| crystal | system | functional | remark | core-level C 1s binding-energy shift (relative to C bonded to 2 H, N and C in gaseous NEt3) [eV] | initial-state part of the C 1s shift (relative to C bonded to 2 H, N and C in gaseous NEt3) [eV] | final-state (screening) part of the C 1s shift (relative to C bonded to 2 H, N and C in gaseous NEt3) [eV] |
|---|---|---|---|---|---|---|
| surface of dried amorphous SiO2, with exposed Si atoms under strain and 1.4 free OH per square nanometre | C atom (bonded to 2 H, C and N; one of 3 alike) of intact adsorbed NEt3, surface coverage 0.69 nm⁻² | r2SCAN ΔSCF on r2SCAN+rVV10 geometries | not checked against measurements; one small patch, and a learned potential made the glass; the surface is metastable, as it has a lower form | 1.03 | 1.80 | -0.77 |